Simulation summary

When C18H18N4NiO6 in P-1 is calculated with r2SCAN+rVV10, the electron mass (at 4° from [110]) is 3.1 m_e, the electron mass (at 23° from [1−11]) is 12 m_e and the electron mass (at 14° from [011]) is 34 m_e.
We ran r2SCAN on HfCoRuIn in F-43m and found that its electrons per atom (filled shells, In 5s) is 1.1, its band centre from the Fermi level (filled shells, In 5s) is -7.04 eV, its electrons per atom (filled shells, In 5p) is 2.4 and its band centre from the Fermi level (filled shells, In 5p) is -3.61 eV.
We ran r2SCAN on W<sub>8</sub>Mo in I4/mmm and found that its absorption of a small sphere in water (400 to 700 nm) is 10 μm²/μm³ and its absorption of a small sphere in water (700 to 1350 nm) is 5.5 μm²/μm³.
We ran r2SCAN+SOC on GaCl<sub>2</sub> in Pnna and found that its valence spin splitting is 0.00 meV, its valence spin splitting coefficient α is 0.00 eV Å, its conduction spin splitting is 0.00 meV and its conduction spin splitting coefficient α is 0.00 eV Å.